orthorhombic ordered Mg0.5Hg0.5F2 (space group Cmmm, #65) (-0.8% equibiaxial strain in (100)) was studied in HSE06@PBE, where its calculated bandgap energy equals 4.15 eV.
CsH2PO4 (space group P21/m) (-1.5% biaxial strain in the (001) plane) was studied in DFT (PBE), where its calculated bandgap energy equals 5.20 eV.